Calculated properties

Task: estimate the HSE06 result for the Tm-In compound TmIn₃ (Pm-3m, no. 221).
Answer: net magnetization 0.3 μB per atom